Calculated properties

| crystal | space group | system | theory | remark | result |
|---|---|---|---|---|---|
| Y,H-codoped monoclinic HfO2 (P21/c) with Y on 6.25% of cation sites and H on 3.12% of anion sites | - | fully relaxed, single Hf30Y2O62H2 SQS | HSE06 hybrid DFT | not checked against measurements | shortest lattice parameter of the pseudocubic cell 5.146 Å; intermediate edge length of the pseudocubic cell 5.177 Å; largest of the three pseudocubic cell lengths 5.318 Å |
| gas-phase ligand-exchange reaction HfH2F2 + AlH3 → HfH3F + AlH2F | - | - | collision-limit rate theory on r2SCAN-D4//ωB97X-D3(BJ) | not checked against measurements; no saddle was found, and the real rate may be far lower; the pair may be trapped as a complex | upper bound on log10 k_HPL at 100 °C (k in cm³/molecule/s) -17.3; upper bound on log10 k_HPL at 200 °C (k in cm³/molecule/s) -15.5; upper bound on log10 k_HPL at 300 °C (k in cm³/molecule/s) -14.3; upper bound on log10 k_HPL at 400 °C (k in cm³/molecule/s) -13.5 |
| zinc-blende ZnS | F-43m, no. 216 | copper dopant on a zinc site, charge -1, atom: Zn with 4 S at 2.30 to 2.35 Å, 3.8 Å from the defect | r2SCAN meta-GGA | - | ground-state q_Bader(Zn) 0.93 e; Δq_Bader(Zn) relative to the pristine bulk -0.01 e |
| elementary step SiH3N(CH3)2* → SiH2N(CH3)2* + H* on TaSi2(10-12) (Si termination) with CH3 pre-adsorbed at 7.9 per nm² | - | A = 1.53 nm² | optB88-vdW//rev-vdW-DF2 | the same calculation in rev-vdW-DF2 missed its lab check on clean surfaces' barriers; the layer has a lower arrangement that the search missed; the surface itself rearranges; it binds differently on the clean surface | E_TS(covered) − E_TS(clean), both relative to the gas phase 1.81 eV |
| parallel bilayer of CdI2-type ZnBr2 sliding from AbC AbC to AbC BcA stacking | - | anion positions in capital letters, lowest atomic plane first | r2SCAN+rVV10 | not checked against measurements | E_b (AbC AbC) 12.71 meV/Å² |
| wurtzite-type AlN doped with silicon on 2.08% of the cation sites and carbon on 2.08% of the anion sites | - | zero pressure, single Al47SiCN47 SQS realization, uniform (no nucleation or domain walls) switching through the layered hexagonal structure | HSE06 on r2SCAN+rVV10 geometries | - | calculated electronic band gap (at the transition state) 4.58 eV |
| single Co adatom on Ru(0001) with 0.25 ML Bi substituted into the top layer | - | - | transition-state theory on RPBE with PBEsol's prefactor | not checked against measurements; the adatom is metastable, as it's lower once it enters or rearranges the surface; the clean slab's structure differs between functionals; the added element's arrangement is assumed | site-to-site jump frequency per path along the easiest direction at 25 °C 0.030 s⁻¹; site-to-site jump frequency per path along the easiest direction at 100 °C 22 s⁻¹; site-to-site jump frequency per path along the easiest direction at 250 °C 40000 s⁻¹; site-to-site jump frequency per path along the easiest direction at 400 °C 2.6e+06 s⁻¹ |
| clean Si0.5Ge0.5(100)-p(2×2) with buckled dimers | - | Ta atom (bonded to 5 Cl, and to Ge of the surface) of intact adsorbed TaCl5, adsorbed at a surface density of 0.82 × 10¹⁴ per cm² | PBEsol ΔSCF on r2SCAN+rVV10 geometries | its lab check passed, but had no case like this; one random arrangement of the alloy; partly dissociated, with a bond stretched by over 18%; its calibration, in a metal, may not carry over; less sure, as electrons probably drifted into a level that the hole pulls down; less sure for a transition metal in a compound | E_B(Ta 4f7/2) (adsorbate-free surface E_vac = 0, calibrated to one experimental line) 30.25 eV |
| β-Si3N4(10-10) with 4.5 NH2 and 4.5 NH per nm², after Br-for-NH2 exchange at 3.0 per nm² | - | cell area 1.32 nm² | r2SCAN+rVV10 | from a provisional projection | average Br–Si ICOHP of added Br bonded to 1 Si -6.07 eV; mean ICOBI per Br–Si bond, added Br with 1 Si neighbours 0.81 |
| MgO | Fm-3m | Cr on Mg's site, charge +2, spin 1, about C2h symmetry, nucleus: O with 1 Cr at 1.98 Å and 5 Mg at 2.12 to 2.27 Å, 1.98 Å from the atom with the most spin, mean of 2 alike | r2SCAN on HSE06 geometries | - | ¹⁷O quadrupole coupling constant -3.16 MHz; spin density integrated over the atom's Voronoi cell 0.042 electrons |
| amorphous Ga2O3 | - | Ga atom (bonded to 5 O; 3.59 Å from the defect) at an O vacancy (charge 0; the missing O was bonded to 2 Ga; nearest metals Ga at 1.4 Å, Ga at 1.6 Å, Ga at 2.7 Å, Ga at 3.6 Å and Ga at 3.6 Å) | r2SCAN meta-GGA | not checked against measurements; a learned potential made the glass; with the core hole its sign may differ | ΔE_B(Ga 1s, initial state) with respect to the pristine-film Ga average -0.55 eV; Ga 1s BE shift (initial state only, same atom, defective minus pristine) -0.07 eV |
| thermal ALD of TiSi2 on Si/Ti-terminated C54-TiSi2(131) (axes a < b < c) from Ti(N(CH3)2)3Cp, then SiH3N(CH3)2 | - | doses: 10 Pa for 2 s then 100 Pa for 10 s, with 5 s purges | a mean-field microkinetic model on optB88-vdW//rev-vdW-DF2 (worse than guessing on published processes) | this model missed its lab check; the precursor already loosens a ligand as it lands; the model has no sink for the precursor's carbon, so any that stays limits growth; saturation is unsure, as dense layers rebuild the surface; no growth of TiSi2, with solid SiC favoured; that may be false, as this functional puts deposition too far uphill | net growth per cycle (GPC) of Si at 400 °C 0.00 atoms/nm²; net growth per cycle (GPC) of Ti at 400 °C 0.00 atoms/nm² |
| hafnium diboride | P6/mmm, no. 191 | migration of the platinum interstitial | r2SCAN meta-GGA | not checked against measurements; may not be converged with the cell's size | transition-state solution energy of Pt, highest saddle, vs. elemental bulk Pt 12.79 eV |
| the reaction MoF5* + H* → MoF4* + HF* on Si-terminated Mo5Si3(110) | - | - | harmonic transition-state theory on r2SCAN+rVV10//rev-vdW-DF2 | the same calculation in rev-vdW-DF2 missed its lab check on barriers; a much lower path may exist | log10 of the forward rate constant in s⁻¹ at 200 °C, per site at unit coverages -13.5; log10 of the forward rate constant in s⁻¹ at 300 °C, per site at unit coverages -8.8; log10 of the forward rate constant in s⁻¹ at 400 °C, per site at unit coverages -5.5; 300 °C reverse rate constant per site at unit coverages, log10(k/s⁻¹) 2.9 |
| alpha-alumina | R-3c, no. 167 | sodium dopant on an aluminum site, charge -1, spin 1/2, about C1 symmetry, nucleus: Al with 6 O at 1.86 to 1.97 Å, 2.92 Å from the atom with the most spin | r2SCAN on HSE06 geometries | the isotropic part lacks core polarization | isotropic hyperfine parameter a for ²⁷Al -7.07 MHz; ²⁷Al anisotropic hyperfine constant b (A∥ = a + 2b) 0.62 MHz |
| reaction Mo(C6H6)2(g) + 8/3 SiH3Cl(g) → MoSi2(s) + 2 C6H6(g) + 2/3 SiCl4(g) + 4 H2(g) | - | - | CCSD(T) with measured sublimation enthalpies and rev-vdW-DF2's formation energy of the solid | - | reaction enthalpy at 298 K -3.73 eV |
| Ir(111), with a quarter layer of O in fcc hollows (2×2), after adsorbing 15.7 F per nm² | - | reaction HF(g) → F(surface) + 1/2 H2(g), 1.02 nm² cell | RPBE//r2SCAN+rVV10 | r2SCAN+rVV10 missed its lab check; a rebuilt layer, which a real surface needn't reach | average ΔE of reaction over the coverage range from zero to the present coverage 0.95 eV |
| (111) face of bare palladium | - | ordered monolayer of the thiol C10H5F17S (R-SH → RS* + ½ H2, R = 1H,1H,2H,2H-perfluorodecyl), molecules packed at 2.54 per nm², 1 to a cell | r2SCAN+rVV10 on rev-vdW-DF2 geometries | not checked against measurements; r2SCAN+rVV10's magnetism here may be an artefact | reaction energy per molecule relative to the uncoated surface and gas-phase molecules (negative = favorable) -2.71 eV; WF of the uncoated surface 5.34 eV |
| rutile titanium dioxide | P42/mnm, no. 136 | defect pair of an aluminum dopant on a titanium site and a hydrogen interstitial, charge -1, spin 1/2, about C1 symmetry, nucleus: Ti with 6 O at 1.87 to 2.05 Å, 2.89 Å from the atom with the most spin | r2SCAN on HSE06 geometries | not checked against measurements | ⁴⁷Ti quadrupolar coupling constant 17.3 MHz |
| the aqueous cleavage of the Si-Si bond of Si(SiH3)(OH)2-SiH3 (a cluster model of silicon) by HF | - | 6 further explicit waters, etchant at 1 mol/L, associative path | ωB97M-V/C-PCM//B3LYP-D4 | this method missed its lab check; rough, as its top isn't a saddle | activation free energy at 25 °C (largest rise from the reactants or any earlier minimum) 71.1 kJ/mol; base-10 logarithm of the per-bond Eyring rate in s⁻¹ at 25 °C and an etchant concentration of 1 mol L⁻¹ 0.3 |
| Pca2₁ ZrO2 with 6.25% Sn on the cation sites | - | (001) film, +2% biaxial strain, Zr30Sn2O64 SQS cell, single domain, axis 1 = long axis, axis 3 ∥ P (fluorite reference) | GGA-PBEsol | not checked against measurements | C11 210 GPa; C22 339 GPa; C33 328 GPa; C23 103 GPa; C13 57 GPa; C12 61 GPa |
| the reaction SiFN(CH3)2* → N(CH3)2* + SiF* on Si-terminated HfSi(210) (axes b < c < a) | - | - | r2SCAN+rVV10//rev-vdW-DF2 | not checked against measurements | reaction energy at infinite separation of the adsorbed species 1.02 eV |
| 3C-silicon carbide | F-43m, no. 216 | defect pair of a boron dopant on a carbon site and a boron dopant on a silicon site, 3C polytype, charge -1, spin 1/2, about C3v symmetry, nucleus: Si with 4 C at 1.88 to 1.89 Å, 4.79 Å from the atom with the most spin, mean of 3 alike | PBEsol on HSE06 geometries | the isotropic part lacks core polarization | ²⁹Si isotropic hyperfine coupling constant -1.00 MHz; ²⁹Si anisotropic HFCC A_aniso (A∥ = A_iso + 2A_aniso) -0.58 MHz |
| short-circuited TiC(111)/HfO2(001)/TiC(111) capacitor with a polar Pca2_1 film and C-terminated electrodes | - | 8 cation planes thick, rock-salt TiC strained to fit the film, single domain, polarization counted from cubic fluorite | r2SCAN+rVV10 | not checked against measurements; an electrode reconstructed; an interface reacted | zero-field OOP polarization of the mid-film geometry (ref. cubic fluorite) 66.1 μC/cm2; displacement field D in the middle of the film 69.1 μC/cm2; through-thickness strain in the middle of the film relative to bulk strained to the same in-plane lattice -0.7 % |
| (2×2) phase of fcc-site O on Pt(111) at 1/4 ML coverage | - | C atom (in C5H4N; bonded to H, N and C) of reacted pyridine (split into C5H4N (on O and Pt) and H (on Pt)), adsorbed at a surface density of 0.94 × 10¹⁴ per cm² | PBEsol ΔSCF on r2SCAN+rVV10 geometries | not checked against measurements; other products may be lower | core-level C 1s binding-energy shift (relative to C bonded to H, N and C in gaseous pyridine, after adding the adsorbate-free surface's work function) -0.89 eV |
| ruthenium monosilicide | Pm-3m, no. 221 | vacancy-assisted molybdenum migration, substituting for Ru, as a complex with a vacant Ru site | PBEsol on r2SCAN geometries | the same calculation in r2SCAN missed its lab check; may not be converged with the cell's size; an upper bound | diffusion activation energy at constant vacancy concentration 3.71 eV |
| one extra Rh atom in phosphosilicate glass whose P:Si atomic ratio is 1:8 | - | energetically preferred site of each cell, arithmetic mean over cells | PBEsol on r2SCAN geometries | not checked against measurements; the glass is a bond-switching model | (2+/+) CTL above the VBM 0.99 eV; (+/0) CTL above the VBM 2.05 eV; (0/-) CTL above the VBM 3.25 eV |
| a shorted capacitor of wurtzite Al0.67Sc0.33N (0001) between Ru(0001) electrodes | - | 10 cation planes thick, ordered alloy with zigzag chains of the rarer cation, hcp Ru strained to fit the film, abrupt single-domain model | r2SCAN+rVV10 | the same calculation in HSE06 missed its lab check | φ_Bn at the interface where P points from the electrode into the film 1.43 eV; Φ_n (P pointing toward the interface) 1.75 eV; Φ_p (P pointing away from the interface) 1.90 eV; depth of the valence-band maximum below the electrode Fermi level (P toward the interface) 1.57 eV |
| bare Ag(111) | - | ordered monolayer of the carboxylic acid C12H22O2 (R-COOH → RCOO* + ½ H2, R = undec-10-enyl), 5.56 molecules per nm², 2 per cell | rev-vdW-DF2 | this kind of calculation missed its lab check; such changes were mostly too negative | work function change upon coating 0.03 eV |
| lone Sn ad-atom on Re(0001) | - | - | r2SCAN+rVV10 | - | minimum adatom–Re distance at the TS of the lowest-barrier hop 2.75 Å; saddle-point height over the outermost atom of the clean surface, lowest-energy hopping path 2.30 Å; Bader charge at the transition state of the lowest-barrier hop 0.28 e; absolute value of the Hirshfeld-projected spin moment on the adatom, easiest-hop TS 0.00 μB |
| α-cristobalite SiO2(101) with 4.9 single silanols per nm² | - | reaction Al-O-H* + SiMe3(NMe2) → Al-O-SiMe3* + HNMe2 (next cycle's ligand exchange; following O-H* + AlMe3 → O-AlMe2* + CH4 and then O-AlMe2* + H2O → O-AlMe(OH)* + CH4 and then O-AlMe(OH)* + H2O → O-Al(OH)2* + CH4; the grafted Al is bonded to one O and one OH of the surface), 1.63 nm² cell | HSE06-D3(BJ)//r2SCAN+rVV10 | not checked against measurements; includes a rearrangement of the surface; the starting surface has a lower form | pre-reaction adsorption energy (negative = energetically favorable) -1.28 eV |
| HfSi2 | Cmcm | free-standing 1.7 nm thick (010) film, 11 atomic layers, both faces Si-terminated and cut 2.10 Å above the next Hf layer | RPBE on rescaled r2SCAN geometries | this method missed its lab check on elements' work functions | work function Φ 5.15 eV |